Calculated properties

* Sn3(P2O7)2 (space group P-1, #2): r2SCAN+rVV10 second-order elastic constant C44 19.9 GPa, second-order elastic constant C55 30.1 GPa, second-order elastic constant C66 42.2 GPa, second-order elastic constant C14 4.2 GPa, second-order elastic constant C15 5.9 GPa, second-order elastic constant C16 -1.5 GPa
* Cs2HgPo (space group Fm-3m, #225): r2SCAN+rVV10 number of 5p electrons per cesium atom in filled states 6.0, centroid of the occupied Cs 5p PDOS (E_VBM = 0) -8.60 eV, number of 5d electrons per mercury atom in filled states 10, centroid of the occupied Hg 5d PDOS (E_VBM = 0) -6.49 eV, number of 6p electrons per polonium atom in filled states 5.3, centroid of the occupied Po 6p PDOS (E_VBM = 0) -0.32 eV
* Na3CrNp2S6 (space group C2/m, #12): DFT-r2SCAN mean atomic volume 22 Å^3/atom
* RhPt2Cu (space group I4/mmm, #139): DFT-r2SCAN number of 4d electrons per rhodium atom in filled states 8.3, occupied Rh 4d band center relative to the Fermi level -2.70 eV, number of 5d electrons per platinum atom in filled states 8.9, occupied Pt 5d band center relative to the Fermi level -3.71 eV, number of 3d electrons per copper atom in filled states 9.7, occupied Cu 3d band center relative to the Fermi level -2.45 eV
* NaNp2F9 (space group Pnma, #62), 237Np Mössbauer spectrum: DFT-r2SCAN Np isomer shift relative to NpAl2 -5 mm/s
* La2Ce2H9 (space group I4/mmm, #139): DFT-r2SCAN volume magnetization μ_0M 0.16 T, P(E_F) -3 %
* TiCrCu4Al2 (space group P4/mmm, #123): DFT-r2SCAN DOS at E_F 0.33 per eV per atom
* SrRh4Si4 (space group P42/nmc, #137): DFT-r2SCAN lightness in the CIE L*a*b* color space 75, redness (a*) -4, CIE 1976 b* coordinate 4, metric chroma C*_ab 6
* ScNi5Ge2 (space group Immm, #71): DFT-r2SCAN number of 4p electrons per germanium atom in filled states 3.2, occupied Ge 4p band center relative to the Fermi level -4.30 eV
* K3P11 (space group Pbcn, #60): r2SCAN+rVV10 number of 3p electrons per potassium atom in filled states 6.0, centroid of the occupied K 3p PDOS (E_VBM = 0) -13.64 eV, number of 3p electrons per phosphorus atom in filled states 3.5, centroid of the occupied P 3p PDOS (E_VBM = 0) -3.18 eV
* V2CS2 (space group P-3m1, #164): r2SCAN+rVV10 mean atomic volume 14 Å^3/atom
* Hf4AgAu (space group P4/mmm): DFT-r2SCAN second-order elastic constant C11 217 GPa, second-order elastic constant C12 70.2 GPa, second-order elastic constant C13 108 GPa, second-order elastic constant C33 174 GPa, second-order elastic constant C44 84.2 GPa, second-order elastic constant C66 52.2 GPa
* ScPd6Zn3 (space group P21/m, #11): DFT-r2SCAN intraband plasma frequency 3.64 eV, Fermi-surface rms average of v_F 5.42 ×10⁵ m/s, ρ_0 × λ 21.3 ×10⁻¹⁶ Ω m², plasma frequency along the direction where it is lowest 2.83 eV, max. plasma freq. 4.05 eV, resistivity–mean free path product along the best axis 18.1 ×10⁻¹⁶ Ω m²
* BaMnCuAs2 (space group I-4m2, #119): DFT-r2SCAN Mn quadrupolar coupling magnitude 16.3 MHz, highest NQR transition frequency for Mn 4.88 MHz, electric field gradient V_zz at Cu 1.29 ×10²¹ V/m², asymmetry parameter η of the Cu EFG tensor 0.00, Cu quadrupolar coupling magnitude 6.86 MHz, highest NQR transition frequency for Cu 3.43 MHz
* CaCu2Sn2 (space group C2/m, #12): DFT-r2SCAN reflectance (λ = 450 nm) 49 %, reflectance (λ = 550 nm) 50 %, reflectance (λ = 633 nm) 49 %, reflectance (λ = 650 nm) 48 %
* NaTlPuBr6 (space group P-31c, #163): r2SCAN+rVV10 μ_Pu 4.03 Bohr magnetons, μ_Br -0.04 Bohr magnetons
* holmium pentaphosphide (space group P21/m, #11): DFT-r2SCAN shear modulus μ 48.0 GPa, elastic modulus (E) 118 GPa, Poisson's ratio 0.23, ρ 4.39 g/cm3, bulk modulus 69.5 GPa, universal anisotropy index A^U 0.38
* Tl3YSb2S6 (space group C2/m, #12): r2SCAN+rVV10 m_e* (DOS) 0.28 mₑ, effective density of states for electrons at T = 300 K 3.7e+18 cm^-3, energy separation between the two lowest conduction bands 0.98 eV, effective mass (holes) 0.82 mₑ, DOS effective mass m*_DOS (holes) 2.2 mₑ, effective valence band density of states (300 K) 8.4e+19 cm^-3
* Y4Ni3Cu (space group Pmm2, #25): DFT-r2SCAN worst-axis resistivity scaling figure of merit ρ_0 × λ 34.8 ×10⁻¹⁶ Ω m²
* Mg3MnN3 (space group P63/mmc, #194): DFT-r2SCAN conduction-band effective mass 2.20 mₑ
* C14 HfFe2: DFT-r2SCAN (remark: metallic, and in good metals electrons carry most of the heat) electronic contribution to the thermal conductivity (WF law, PBEsol, 300 K) 15 W m-1 K-1, ratio of bulk modulus to shear modulus 1.63, v_l 4.96 km s⁻¹, transverse sound velocity 2.88 km s⁻¹, Debye-averaged speed of sound 3.20 km s⁻¹, Debye temperature 390 K, minimum lattice thermal conductivity 1.0 W m-1 K-1
* Pt3Ag2Au (space group P-3m1, #164): DFT-r2SCAN mean Pt Bader volume 17.1 Å³, mean Ag Bader volume 14.7 Å³, mean Au Bader volume 16.1 Å³
* SrNiPtSi2 (space group I-4m2, #119): DFT-r2SCAN worst-axis resistivity scaling figure of merit ρ_0 × λ 13.7 ×10⁻¹⁶ Ω m²
* EuCu3Fe4O12 (space group Im-3, #204): r2SCAN+U energy above the convex hull 7 meV atom⁻¹, ρ 6.25 g/cm3